Compound	Symmetry	Theory	Result
Ba2PtAu2(131)	Cmcm, no. 63	r2SCAN	electron work function 2.68 eV
Ba15CuW7ReO40	Cm, no. 8	HSE06	calculated Eg 2.39 eV